Compound & System & Theory & Remark & Potential energy with respect to the substrate at rest and the projectile at infinite separation [eV] \\
\hline
(2×1)-reconstructed silicon (100) surface with one fluorine atom bonded to each dimer atom & one impact of a neutral 25 eV F atom, 0° incidence (along the normal), aimed 0.1 Å from the top Si atom, passing an F 1.5 Å above the top at 0.59 Å and an Si at the top at 0.10 Å, slab temperature 0 K, at the time the force on the projectile peaks & RPBE on r²SCAN geometries & not checked against measurements; one trajectory, not a mean & 7.32 \\
bare TiN(100) & one impact of a neutral 35 eV Ar atom, incident along the normal, aimed at a point 0.1 Å from the highest atom, which is N, on a line that passes 0.10 Å from N at the top and 0.10 Å from Ti 2.2 Å below the top, slab at 0 K, at the moment of the greatest force on the projectile & PBEsol on r²SCAN geometries & not checked against measurements; one trajectory, not a mean & 16.72 \\
HfO$_{2}$($\bar{1}$11) (monoclinic, fluorinated, 18.3 F/nm²) & one impact of a neutral 5 eV O atom, normal incidence, impact parameter 1.14 Å to F (1.0 Å above the top) and 1.30 Å to Hf (0.5 Å below the top), slab at 0 K, at the instant of peak force on the projectile & r²SCAN+rVV10 on r²SCAN geometries & not checked against measurements; one trajectory, not a mean & 2.44 \\
Si$_{3}$N$_{4}$(0001) (β phase, OH coverage: 6.0 nm⁻², NH coverage: 6.0 nm⁻²) & one impact of a neutral 50 eV Ar atom, incident along the normal, aimed at a point 0.1 Å from the highest Si atom, on a line that passes 0.96 Å from O 1.2 Å above the top and 1.84 Å from H 1.1 Å above the top, slab at 0 K, at the moment of the greatest force on the projectile & r²SCAN+rVV10 on r²SCAN geometries & not checked against measurements; one trajectory, not a mean & 21.47 \\
GaN(0001), with three Cl for every four top Ga atoms & one impact of a neutral 35 eV Ar atom, incident along the normal, aimed at a point 0.1 Å from the middle of the widest gap between the top atoms, on a line that passes 0.89 Å from Ga 0.1 Å below the top and 0.96 Å from N 0.7 Å below the top, slab at 0 K, at the moment of the greatest force on the projectile & r2SCAN & not checked against measurements; one trajectory, not a mean & 16.22 \\
freestanding 1L h-BN & one impact of a neutral 5 eV H atom, incident along the normal, on a line that passes 0.71 Å from B at the top and 0.73 Å from N at the top, slab at 0 K, at the moment of the greatest force on the projectile & r²SCAN+rVV10 on r²SCAN geometries & not checked against measurements; one trajectory, not a mean & 4.51 \\
bare MgO(100) & one impact of a neutral 5 eV H atom, incident along the normal, on a line that passes 1.09 Å from O at the top and 1.11 Å from Mg at the top, slab at 0 K, at the moment of the greatest force on the projectile & r2SCAN & not checked against measurements; one trajectory, not a mean & 3.20 \\
1L-WSe$_{2}$ & one impact of a neutral 35 eV Ar atom, θ$_{in}$ = 0°, aimed 0.1 Å from the topmost atom, here Se, along a line 0.10 Å from Se in the top level and 1.81 Å from W 1.7 Å below the top level, surface at 0 K, at peak projectile force & r2SCAN & not checked against measurements; one trajectory, not a mean & 23.59 \\